compound, symmetry, case, method, result
CaSc2O, R-3m, -, r²SCAN, atomic volume 20.2 Å³/atom
Nb2HfC2, #71, B_i, r²SCAN, interstitial boron binding energy 1.07 eV; change in cell volume induced by one extra boron atom 1.1 Å³; change in total cell magnetisation on addition of one boron atom 0.00 μ_B
SnSc2O5, #63, -, r²SCAN, stabilisation energy of the self-trapped hole relative to the delocalised hole 0.498 eV; STH level depth 1.63 eV
LiW2O6, Immm, -, r²SCAN, K_0 127 GPa